According to PBEsol on r2SCAN geometries, Co migration by the vacancy mechanism in NiAl [Pm-3m] (on Ni's site, paired with a vacancy of Ni) (remark: not checked against measurements; an upper bound; activation energies built on it missed their lab check) has a 3D migration barrier of 3.09 eV and an E_saddle,max (solute hops) − E_min (solute–vacancy pair) of 3.09 eV.